First-principles data

Within r2SCAN, SnGeSi in P3m1, #156 (-1% axial strain in the [11-20] direction) is found to have an atomic volume of 25.6 Å3/atom.

C3Si in P-4m2, #115 (under biaxial strain of +2% in the (001) plane, other dimensions fixed) was studied in RPBE, where its total energy per atom referenced to zero strain equals 12.07 meV/atom and its average in-plane stress (σxx + σyy)/2 (tensile > 0) equals 11.47 GPa.

Ga2Al5As5Sb2 in R3m was studied in PBEsol, where its computed smallest direct gap equals 0.383 eV.

L10 NiCu was studied in PBEsol, where its ΔEf equals 0.05 eV atom⁻¹.

Within PBE, Fe3TeO6 in R3, #146 is found to have an electronic density of states near the Fermi level (within about 0.2 eV) of 0.730 states/eV per atom, a spin polarization ratio near the Fermi energy of -36.96 % and a maximum site-projected spin moment of 3.654 Bohr magnetons.

EuPd4Bi12 in Im-3, #204 was studied in PBE+U, where its length of lattice vector a equals 10.02 Å.

Within PBEsol, ordered InSe0.125S0.5Te0.375 in Cmm2, #35 (+1.5% axial strain along [001] at fixed cross-section) is found to have a total energy per atom referenced to zero strain of 0.633 meV/atom and a σ (uniaxial, tension positive) of 0.557 GPa.

33R-carborundum in R3m, #160 (+3% axial strain along [11-20] at fixed cross-section) was studied in r2SCAN (remark: doubtful: the result may have an error that comes from the set-up or the analysis), where its electron effective mass equals 0.45 m₀. Measurements on unstrained SiC (α, wurtzite, P63mc) find an electron mass of 0.6 m_e.

Within r2SCAN, ZrCo6Ge3Si3 in P-6m2 (+1.6% uniaxial strain along [1-100]) is found to have an atomic volume of 12.4 Å3/atom.

Within MACE-MPA-0 (machine-learned potential), ordered MgS0.2Te0.8 in R3m, #160 is found to have a polycrystalline shear modulus in the Voigt-Reuss-Hill approximation of 13.56 GPa, a Hill Young's modulus EH of 36.66 GPa, an elastic constant C11 of 63.71 GPa, an elastic constant C12 of 32.97 GPa, an elastic constant C13 of 26.81 GPa and an elastic constant C33 of 70.30 GPa.

Within GFN1-xTB (tight binding), AgCuBr2 in P3m1, #156 (+1% (0001) biaxial strain) is found to have an electron effective mass of 0.52 m₀.

Within rigid-ion Morse (force field), BaSnTi2O7 in Imma, #74 (remark: without LO-TO splitting) is found to have a highest Γ-point phonon frequency of 1095 cm-1.

Ru in Fm-3m was studied in PET-OMat-S (machine-learned potential), where its max. Γ phonon freq. (computed cell) equals 131.5 cm-1.

LuAgSe2 in P212121, #19 (+2.4% axial strain in the [100] direction) was studied in HSE06@PBE, where its computed Eg equals 2.21 eV.

Within PBE, ScTaCl8 in P2, #3 (+6.75% shear, axes [010] and [100]) (remark: doubtful) is found to have a harmonic average of the effective mass of holes over crystal directions of 2.176 m₀.

Within PET-OMat-S (machine-learned potential), ordered Ga0.5In0.5N in P-6m2, #187 is found to have an atomic volume of 13.6 Å3/atom.